DFT results

- In2TiMoO8 in P2, monoclinic: r2SCANh ΔEf -2.3 eV atom⁻¹
- FeBe4Ge in F-43m, cubic: r2SCAN volume per atom 9 Å^3/atom
- BHS in R3m, rhombohedral: vdW-DF3-opt2 volume per atom 13 Å^3/atom
- Sc3N2 in P-3m1, trigonal: r2SCAN 300 K resistivity of 8-nm-wide square nanowires calculated with the r²SCAN functional 29.7 μΩ cm